Ag2CeP2 in P4/nmm; DFT (PBEsol); largest atomic spin magnetic moment: 0.827 Bohr magnetons
Cu8O6V in P63cm; PBE+U; largest atomic spin magnetic moment: 1.830 Bohr magnetons